Q: What does PBEsol on r2SCAN geometries give for the model's 20 Hf atoms bonded to six O in the amorphous HfO2 in a stack of amorphous HfO2 film with W(110) top and bottom electrodes and 6.2 × 10¹⁴ cm⁻² of extra oxygen (remark: atoms' shifts narrowly missed their lab check; one small model of the interface; the stack has a lower, rebuilt form; the shift's zero is unsure by a few tenths of an eV; the frozen core made Hf's shifts 21% too large in test molecules)?
A: The mean initial-state Hf 4f binding-energy shift (relative to the mean line 3 to 5.5 Å from the metal in the amorphous HfO2) is 0.08 eV, the lowest initial-state Hf 4f binding-energy shift (relative to the mean line 3 to 5.5 Å from the metal in the amorphous HfO2) is -0.46 eV and the highest initial-state Hf 4f binding-energy shift (relative to the mean line 3 to 5.5 Å from the metal in the amorphous HfO2) is 0.79 eV.

Task: estimate the PBEsol on HSE06+D3(BJ) geometries result for the model's 22 Hf atoms bonded to seven O in the amorphous HfO2 in a stack of amorphous HfO2/monolayer WS2 stack (remark: atoms' shifts narrowly missed their lab check; one small model of the interface; the frozen core made Hf's shifts 21% too large in test molecules).
Answer: mean initial-state Hf 4f binding-energy shift (relative to the mean line inside the amorphous HfO2) 0.05 eV, lowest initial-state Hf 4f binding-energy shift (relative to the mean line inside the amorphous HfO2) -0.46 eV and highest initial-state Hf 4f binding-energy shift (relative to the mean line inside the amorphous HfO2) 0.49 eV

Q: What does PBEsol on HSE06 geometries give for the model's 17 Hf atoms bonded to seven O in the amorphous HfO2 in a stack of bilayer model 2 of a-HfO2 on top of a-SiO2 (remark: atoms' shifts narrowly missed their lab check; one small model of the interface; the frozen core made Hf's shifts 21% too large in test molecules)?
A: The mean initial-state Hf 4f binding-energy shift (relative to the mean line inside the amorphous HfO2) is 0.05 eV, the lowest initial-state Hf 4f binding-energy shift (relative to the mean line inside the amorphous HfO2) is -0.51 eV and the highest initial-state Hf 4f binding-energy shift (relative to the mean line inside the amorphous HfO2) is 0.71 eV.

Q: What does PBEsol on HSE06 geometries give for the model's 19 Hf atoms bonded to six O in the amorphous HfO2 in a stack of amorphous HfO2 on amorphous In3GaZn2O8 (remark: atoms' shifts narrowly missed their lab check; one small model of the interface; the frozen core made Hf's shifts 21% too large in test molecules)?
A: The mean initial-state Hf 4f binding-energy shift (relative to the mean line inside the amorphous HfO2) is -0.05 eV, the lowest initial-state Hf 4f binding-energy shift (relative to the mean line inside the amorphous HfO2) is -0.46 eV and the highest initial-state Hf 4f binding-energy shift (relative to the mean line inside the amorphous HfO2) is 0.47 eV.